crystal  system  theory  remark  thermochemical threshold energy at 0 K [eV]
gas-phase dissociative ionization e⁻ + SnMe3(NHMe) → SnMe3⁺ + NHMe + 2 e⁻  -  ωB97M-V//ωB97X-D3(BJ)  not checked against measurements  9.27
the gas-phase ion-pair formation e⁻ + CoF(CO)3 → Co(CO)3⁺ + F⁻ + e⁻  -  B2GP-PLYP-D3(BJ)//ωB97X-D3(BJ)  not checked against measurements; a ground state's spin is unsure; spin-contaminated  7.86
gas-phase dissociative ionization e⁻ + GeCl3(StBu) → GeCl2(StBu) + Cl⁺ + 2 e⁻  -  ωB97M-V//ωB97X-D3(BJ)  not checked against measurements  16.77
gas-phase dissociative ionization e⁻ + HfCp(NH2) → HfCp⁺ + NH2 + 2 e⁻  -  ωB97M-V//ωB97X-D3(BJ)  not checked against measurements; spin-contaminated; a ground state's spin is unsure  10.49
non-resonant production of the fragment ion pair Bi⁺ + OH⁻ by electron impact on gaseous Bi(OH)  -  PBE0-D3(BJ)//ωB97X-D3(BJ)  not checked against measurements; an atom's spin-orbit lowering may be too small  8.48
gas-phase dissociative electron attachment e⁻ + Rh(dmae)2 → Rh(dmae)⁻ + dmae  dmae: 2-dimethylaminoethoxo  PBE0-D3(BJ)//ωB97X-D3(BJ)  not checked against measurements; a ground state's spin is unsure  4.16
e + RhF(CO)3 → F + Rh(CO)3+ + 2e (dissociative ionization, gas phase)  -  PBE0-D3(BJ)//ωB97X-D3(BJ)  not checked against measurements  11.65
dissociative electron attachment to gas-phase AuBr2 yielding AuBr⁻ + Br  -  ωB97M-V//ωB97X-D3(BJ)  not checked against measurements  -0.09
electron-induced ion-pair dissociation of gaseous Ru(CO)4(NH3) into NH3⁺ and Ru(CO)4⁻  -  PBE0-D3(BJ)//ωB97X-D3(BJ)  not checked against measurements  9.00
the gas-phase dissociative ionization e⁻ + TaEtCl → TaCl + C2H5⁺ + 2 e⁻  -  B2GP-PLYP-D3(BJ)//ωB97X-D3(BJ)  not checked against measurements; a ground state's spin is unsure; spin-contaminated  11.36
dissociative electron attachment to gas-phase WF2(OH) forming OH⁻ and WF2  -  B2GP-PLYP-D3(BJ)//ωB97X-D3(BJ)  not checked against measurements; a ground state's spin is unsure  2.58
electron-induced dipolar dissociation of gaseous AsH(OH) into H⁻ and As(OH)⁺  -  CCSD(T)//ωB97X-D3(BJ)  not checked against measurements  10.49